[r2SCAN+rVV10] C9H10N2S (P-1): electron occupation of the 2p subshell per carbon atom = 2.8, band center ε_2p − E_VBM of occupied C states = -5.35 eV, electron occupation of the 1s subshell per hydrogen atom = 0.7, band center ε_1s − E_VBM of occupied H states = -5.86 eV, electron occupation of the 2p subshell per nitrogen atom = 3.4, band center ε_2p − E_VBM of occupied N states = -4.95 eV